Calculations on LaSbO4 [Pbcn, #60] with DFT-PBEsol (remark: without LO-TO splitting) yield an ω_max(Γ) of 684 cm⁻¹.
Calculations on a neutral vanadium monovacancy in In3Cu3VTi [P4mm, #99] (32-atom cell, μ_i = μ_i(pure element)) with DFT-PBEsol yield an E_form of -0.6 eV.
With DFT-PBE, we obtain for a (1 1 0)-oriented surface of ordered W0.5Mo0.5Si2 [Cmme, #67] (3.9 Å thin film) a work function Φ of 4.9 eV.
With DFT-r2SCAN, we obtain for Sr substituting for Ba in BaFe2PAs [I4mm] (1 in 5) a substitutional energy of 0.2 eV.
Calculations on Mg3CdS4 [Pm-3m] with DFT-PBE (remark: doubtful) yield a harmonic average of the effective mass of holes over crystal directions of 0.376 m_e.
Calculations on ordered Zn0.25Cd0.75Te [P-43m, #215] with DFT (LDA) yield a heat of formation of -0.4 eV per atom.
Calculations on a neutral As vacancy in Ga4AsN3 [P-43m] (32-atom cell, from the pure elements) with RPBE (remark: doubtful: it includes the strain energy of another functional's geometry) yield an E_form of -0.5 eV.
With DFT-PBE, we obtain for ordered InTe0.5Se0.5 [P4/mmm, #123] an average DOS within approximately ±0.2 eV of the Fermi level of 0.449 states/eV per atom and an average band velocity magnitude at E_F of 8.282 10⁵ m/s.
With PET-MAD-S 1.6+D3(BJ) (machine-learned potential), we obtain for VAlC2 [R3m, #160] a volume of 12 A^3/atom.
With DFT (LDA), we obtain for an isolated sheet of PbC2O4 [P-1, #2] (number of layers: 2) a VBM depth below vacuum of 5.8 eV.
Calculations on ordered Hf0.5Zr0.5Br3.5Cl0.5 [P1, #1] with optB88-vdW (remark: doubtful) yield a harmonic average of the effective mass of holes over crystal directions of 1.414 m_e.
With DFT-PBE, we obtain for Ga replacing Si in Ge6Si [C2/m, #12] (x_Ga = 16.7%) an a-axis lattice constant of 17.62 angstrom, a lattice constant b of 4.040 angstrom, a unit-cell parameter c of 9.907 angstrom, an avg. dopant–NN distance (4 neighbors) of 2.463 angstrom and a relative variation of the volume per atom of 0.280 %.
Calculations on La substituting for Mg (site 1 of 2) in MgZn2O3 [Cm] (1 in 6) with MACE-MPA-0 (machine-learned potential) yield a substitutional energy of -0.2 eV.
With PET-OMAD-S (machine-learned potential), we obtain for In2NP [P3m1, #156] a heat of formation of 0.1 eV per atom.
Calculations on a (0001)-oriented surface of α-quartz GeO2 [P3221, #154] (9.5 Å thin film) with PBE0@PBE yield a VBM depth below vacuum of 10.0 eV.
With DFT-r2SCAN, we obtain for ordered InP0.5As0.5 [P213, #198] a volume of 25 A^3/atom.